{"formula": "TaWGe2Si2", "case": "(100) film, about 8 Å thick (on the ordered crystal's own axes), with Sn for the outermost Ge", "xc": "DFT-PBE", "mean distance to the nearest neighbour [Å]": 2.660, "height between the outermost atoms [Å]": 8.146, "distance from a replaced site to the nearest atom of the rest of the film [Å]": 3.053}
{"formula": "(11-20) In2AlP2As surface", "sg": "P3m1", "case": "8.3 Å slab", "xc": "DFT-PBE", "mean distance to the nearest neighbour [Å]": 2.475, "distance between the film's outermost nuclei [Å]": 7.229, "shortest distance between two atoms [Å]": 2.338}
{"formula": "ordered GaTe0.5Se0.5", "sg": "P3m1", "case": "2D sheet, 2-layer", "xc": "PBE+D3(BJ)", "mean distance to the nearest neighbour [Å]": 2.518, "height between the outermost atoms [Å]": 12.88, "mean spacing of the layers [Å]": 7.848}
{"formula": "(110) TiNbSi4 surface", "sg": "F222", "case": "8.3 Å slab", "xc": "DFT-PBEsol", "mean distance to the nearest neighbour [Å]": 2.493, "distance between the film's outermost nuclei [Å]": 7.423, "shortest distance between two atoms [Å]": 2.425}
{"formula": "(001) RuIr surface", "sg": "Pmmn", "case": "4.7 Å slab", "xc": "DFT-PBE", "mean distance to the nearest neighbour [Å]": 2.590, "distance between the film's outermost nuclei [Å]": 3.641, "shortest distance between two atoms [Å]": 2.590}
{"formula": "(110) body-centered cubic Mo surface", "case": "8.8 Å slab", "xc": "DFT (LDA)", "mean distance to the nearest neighbour [Å]": 2.626, "distance between the film's outermost nuclei [Å]": 6.443, "shortest distance between two atoms [Å]": 2.626}
{"formula": "(110) OsCoSb4 surface", "sg": "P2/m", "case": "5.6 Å slab", "xc": "DFT (LDA)", "mean distance to the nearest neighbour [Å]": 2.480, "distance between the film's outermost nuclei [Å]": 3.288, "shortest distance between two atoms [Å]": 2.445}
{"formula": "(10-10) B6N3AsP2 surface", "sg": "P31m", "case": "13.0 Å slab", "xc": "DFT (LDA)", "mean distance to the nearest neighbour [Å]": 1.641, "distance between the film's outermost nuclei [Å]": 12.35, "shortest distance between two atoms [Å]": 1.439}